DFT results

At the r2SCAN meta-GGA level, intermetallic Y5Ru4In (#123) shows a bandwidth of hyperbolic dispersion of 0.00 eV and an average interband contribution to Im(ε) in the 800–2500 nm range of 16. At the r2SCAN meta-GGA level, the 193Ir Mössbauer spectrum of Ir2SnGe (P21/c) shows a site-averaged isomer shift δIS (rel. to Ir metal) of -0.74 mm/s. At the r2SCAN meta-GGA level, Y5Ru4Cu (P4/mmm) shows a shear modulus of 45.0 GPa, a modulus of elasticity of 118 GPa, a Poisson's ratio σ of 0.31, a volumetric mass density of 7.64 g/cm^3, a bulk modulus (K) of 105 GPa and a universal anisotropy factor AU of 0.31. According to r2SCAN meta-GGA, intermetallic Zr4NiGa (#97) has a mean Bader basin volume V_Bader of Zr of 19.0 Å^3, a mean Bader basin volume V_Bader of Ni of 19.0 Å^3 and a mean Bader basin volume V_Bader of Ga of 20.8 Å^3. According to r2SCAN+rVV10, AuSn4Se2S (#10) has a first-neighbor distance r(Au–Sn) of 2.80 Å, a first-neighbor distance r(Sn–S) of 2.84 Å and a first-neighbor distance r(Sn–Se) of 2.95 Å. According to r2SCAN meta-GGA, intermetallic CaRh4Zn8 (#139) has an elastic tensor component C11 of 217 GPa, an elastic tensor component C12 of 50.0 GPa, an elastic tensor component C13 of 79.1 GPa, an elastic tensor component C33 of 233 GPa, an elastic tensor component C44 of 56.1 GPa and an elastic tensor component C66 of 23.2 GPa. According to r2SCAN+rVV10, copper gold bromide (CuAu2Br6) (#14) has a Cu 3d orbital occupancy per atom of 9.5, a mean energy of the filled copper 3d states measured from the Fermi level of -2.78 eV, an Au 5d orbital occupancy per atom of 9.5, a mean energy of the filled gold 5d states measured from the Fermi level of -3.69 eV, a Br 4p orbital occupancy per atom of 5.3 and a mean energy of the filled bromine 4p states measured from the Fermi level of -3.05 eV. According to r2SCAN meta-GGA, yttrium platinum phosphide (YPt3P) (#107) has an Y 4d orbital occupancy per atom of 2.0, a mean energy of the filled yttrium 4d states measured from the Fermi level of -3.36 eV, a Pt 5d orbital occupancy per atom of 8.9, a mean energy of the filled platinum 5d states measured from the Fermi level of -4.04 eV, a P 3p orbital occupancy per atom of 3.5 and a mean energy of the filled phosphorus 3p states measured from the Fermi level of -6.03 eV. According to r2SCAN shifted to the HSE06 gap + SOC, Cs6Po2Se (#71) has a static refractive index n(0) of 1.99, a high-frequency dielectric constant of 3.96, a 589 nm refractive index of 2.26, a static electronic birefringence of 0.007, a birefringence value (Δn) at λ = 589 nm of 0.016 and a lowest photon energy with direct absorption coefficient α_dir ≥ 1 μm⁻¹ of 2.14 eV. According to r2SCAN+rVV10, C6H6BrCuNO4 (P21/c) has a first-neighbor distance r(H–Br) of 2.33 Å. At the r2SCAN meta-GGA level, intermetallic Sr2RuPtIn4 (#38) shows an optical dielectric constant (real part, 633 nm) of -1.3 and an imaginary relative permittivity (2nk) at 633 nm of 14. At the r2SCAN meta-GGA level, intermetallic Ba2PdAu3Al4 (#115) shows an elastic tensor component C11 of 123 GPa, an elastic tensor component C12 of 40.7 GPa, an elastic tensor component C13 of 57.2 GPa, an elastic tensor component C33 of 80.1 GPa, an elastic tensor component C44 of 22.8 GPa and an elastic tensor component C66 of 11.1 GPa.